First-principles data

We ran MVS on VFeCoRh in Pmmm (remark: doubtful) and found that its calculated band gap E<sub>g</sub> is 0.00 eV. We ran LDA (VWN)+SOC on La2Rh3Hg in R-3m and found that its calculated band gap E<sub>g</sub> is 0.00 eV. When Eu2Co3RuSi4 in C222 (+3% uniaxial strain along [010], other dimensions held) is calculated with PBEsol, the calculated band gap E<sub>g</sub> is 0.00 eV. When trigonal Ni<sub>3</sub>CuAl<sub>2</sub> in P3m1, trigonal (biaxial ε<sub>∥</sub> = -1.2%, (11-20) plane) is calculated with HSE06, the calculated band gap E<sub>g</sub> is 0.00 eV. We ran HSE06 on Cu2HgPbSeTe3 in Cm (on the lattice of Cu2HgGeSeTe3) and found that its calculated band gap E<sub>g</sub> is 0.00 eV. We ran HSE06 on triclinic ordered FeSi<sub>4</sub>As<sub>1.5</sub>P<sub>2.5</sub> in P1, triclinic (ordering with P1 symmetry, 58% of pairs unlike) and found that its calculated band gap E<sub>g</sub> is 1.82 eV. When monoclinic Cd<sub>3</sub>Zn<sub>3</sub>S<sub>2</sub>Se<sub>4</sub> in Pm, monoclinic (biaxial ε<sub>∥</sub> = -0.8%, (001) plane) is calculated with HSE06, the calculated band gap E<sub>g</sub> is 1.75 eV. We ran PBEsol on cubic barium titanium oxide and found that its calculated band gap E<sub>g</sub> is 1.79 eV. In experiments on BaTiO3 (Pm-3m), the band gap is 3.41 eV (thermal gap from high-temperature equilibrium conductivity (above 600 C), conductivity minimum vs PO2). When tetragonal NdOI in P4/nmm, tetragonal is calculated with HSE06+D3(BJ), the calculated band gap E<sub>g</sub> is 3.79 eV. We ran r²SCAN on trigonal ordered SnW<sub>0.5</sub>Mo<sub>0.5</sub>S<sub>4</sub> in P3m1, trigonal and found that its calculated band gap E<sub>g</sub> is 0.00 eV. We ran r²SCAN on tetragonal LaAu<sub>2</sub>Zn<sub>2</sub> in I4/mmm, tetragonal and found that its calculated band gap E<sub>g</sub> is 0.00 eV. We ran HISS on hexagonal MnFe in P6mm, hexagonal and found that its calculated band gap E<sub>g</sub> is 0.00 eV. We ran B1WC on monoclinic C<sub>7</sub>H<sub>9</sub>N in C2/c, monoclinic (at 3 GPa) and found that its calculated band gap E<sub>g</sub> is 4.49 eV. When C2Cl4N3P in Cmcm (at 1 GPa) is calculated with HSE06+D3, the calculated band gap E<sub>g</sub> is 4.83 eV. When MoVSi in Pnma is calculated with HSE06, the calculated band gap E<sub>g</sub> is 0.00 eV. When triclinic AlIn<sub>2</sub>Se<sub>3</sub> in P1, triclinic (uniaxially strained by +1.2% along [010]) is calculated with HSE06+D3, the calculated band gap E<sub>g</sub> is 1.72 eV.